First-principles data

According to r2SCAN+rVV10, Y₆OsBr₁₀ (space group P1̄, triclinic) has a ΔEf of -1.77 eV/atom. At the r2SCAN meta-GGA level, MgNi₄Rh (space group F4̄3m, cubic) shows a ΔEf of -0.04 eV/atom. At the r2SCAN meta-GGA level, Sr₃Zn₂In₄ (space group C2/m, monoclinic) shows a ΔEf of -0.48 eV/atom. According to r2SCAN meta-GGA, Ba2Au3InAl4 (space group P-4m2) has a ΔEf of -0.58 eV/atom. At the r2SCAN+rVV10 level, C22H32N2O11 (space group P1) shows a ΔEf of -0.46 eV/atom. At the r2SCAN meta-GGA level, PdAuF₄ (space group C2/c, monoclinic) shows a ΔEf of -1.15 eV/atom. At the r2SCAN+rVV10 level, TlHfSe₂F (space group P2₁/m, monoclinic) shows a ΔEf of -1.83 eV/atom. At the r2SCAN+U level, Pb2Pu2O7 (space group Cm) shows a ΔEf of -2.37 eV/atom. According to r2SCAN+rVV10, PbCdIn₂I₆ (space group R3, rhombohedral) has a ΔEf of -0.56 eV/atom. At the r2SCAN meta-GGA level, Mg₂Co₃MnS₈ (space group R3̄m, rhombohedral) shows a ΔEf of -0.82 eV/atom. According to r2SCAN meta-GGA, Pd₂Au₂Al (space group I4/mmm, tetragonal) has a ΔEf of -0.51 eV/atom. According to r2SCAN meta-GGA, Ba2SrGe12O27 (space group C2) has a ΔEf of -2.09 eV/atom. According to r2SCAN+rVV10, C₁₄H₁₂CuN₆NiO₂ (space group C2/c, monoclinic) has a ΔEf of -0.07 eV/atom. At the r2SCAN meta-GGA level, AgNi₂Te₃ (space group P3̄m1, trigonal) shows a ΔEf of -0.12 eV/atom. At the r2SCAN meta-GGA level, Y₂NpO₆ (space group Immm, orthorhombic) shows a ΔEf of -3.55 eV/atom. According to r2SCAN meta-GGA, Sc6Ge2SbTe3 (space group C2/m) has a ΔEf of -1.22 eV/atom. According to r2SCAN meta-GGA, CsBa(O₂)₂ (space group I4₁/amd, tetragonal) has a ΔEf of -1.46 eV/atom. According to r2SCAN meta-GGA, Ta₁₄WIr (space group Cmmm, orthorhombic) has a ΔEf of -0.13 eV/atom. At the r2SCAN+rVV10 level, CoPtTe₄ (space group C2/m, monoclinic) shows a ΔEf of -0.31 eV/atom. According to r2SCAN+rVV10, K₃Sc₃ZrTe₈ (space group R3̄m, rhombohedral) has a ΔEf of -1.39 eV/atom. According to r2SCAN+rVV10, K₄NiP₂S₈ (space group P1̄, triclinic) has a ΔEf of -0.98 eV/atom. According to r2SCAN meta-GGA, Sc₂RhAl₈ (space group P4/mmm, tetragonal) has a ΔEf of -0.60 eV/atom. According to r2SCAN meta-GGA, HgGeTeO6 (space group P312) has a ΔEf of -1.17 eV/atom. At the r2SCAN meta-GGA level, CuBeP (space group P4/nmm) shows a ΔEf of -0.22 eV/atom. At the r2SCAN meta-GGA level, ordered Hf₂.₅Ti₀.₅Rh₂ (space group P4/mmm, tetragonal) shows a ΔEf of -0.73 eV/atom. At the r2SCAN meta-GGA level, Mn₅Ir (space group Amm2, orthorhombic) shows a ΔEf of -0.21 eV/atom. According to r2SCAN meta-GGA, Ni₅Si (space group Cmmm, orthorhombic) has a ΔEf of -0.26 eV/atom. At the r2SCAN+rVV10 level, Sr3PtBi2 (space group Pnma) shows a ΔEf of -1.02 eV/atom. According to r2SCAN meta-GGA, Au₅In₂Ge₂ (space group C2/m, monoclinic) has a ΔEf of -0.05 eV/atom. According to r2SCAN+rVV10, CsAuSnSe₃ (space group C2/m, monoclinic) has a ΔEf of -0.69 eV/atom. At the r2SCAN meta-GGA level, Er₅Co₄Si₁₄ (space group P2₁/c, monoclinic) shows a ΔEf of -0.64 eV/atom. According to r2SCAN+rVV10, Cs₂NaInAt₆ (space group Fm3̄m, cubic) has a ΔEf of -1.04 eV/atom.